| Formula | Space group | System | Functional | Remark | Result |
|---|---|---|---|---|---|
| In₃S₄ | Fd3̄m | In-site Ni (4-fold site), 8.33% Ni-doped | DFT (PBEsol) | - | lattice constant a 10.78 Å; mean distance from the doped site to its 4 nearest neighbours 2.247 Å; change in volume per atom -5.739 % |
| WV (001) surface | Fd3̄m | 12.2 Å slab | r2SCAN meta-GGA | - | surface energy 3.45 J/m² |
| K₃Cl₂I (112̄0) surface | P3̄m1 | 6.9 Å slab | HLE16 | - | electron affinity 1.65 eV |
| CaLa2CBi | P4/mmm | - | r²SCAN+SOC | - | density of states within about 0.4 eV of the Fermi level 0.484 states/eV per atom |
| Bi₂In₄SeS₇ | Cm | - | SevenNet-0 (machine-learned potential) | doubtful: the cell and its end members may not have kept one structure | energy of mixing from In2BiS4 and In2BiSe4 in the Imma structure -0.219 meV/atom |
| TiVSn | I4/mmm | (001) surface, 14.3 Å film | PET-MAD-S 1.6 (machine-learned potential) | - | surface energy 1.16 J/m² |
| In₉Rb₂Cs | I4̄m2 | - | r2SCAN meta-GGA | - | energy of mixing from CsIn3 and RbIn3 in the I-4m2 structure 4.267 meV/atom |
| MnInCu₂Se₄ | I4̄2m | - | DFT-LDA | - | density of states within about 0.4 eV of the Fermi level 0.370 states/eV per atom; spin polarisation near the Fermi level 65.42 %; largest spin moment on one atom 4.153 μB |